HSE06 on r2SCAN+rVV10 geometries predicts that an isolated slab with 3 metal-atom layers built from bulk P42/nmc HfO2 in the (101) orientation (indexed with a = 3.6 Å, b = 3.6 Å, c = 5.2 Å, coverage of 4 H2O per 45 Å² on each surface) (remark: not checked against measurements) has an E_rel of the parent crystal (reference: bulk monoclinic P21/c) of 154.7 meV per cation.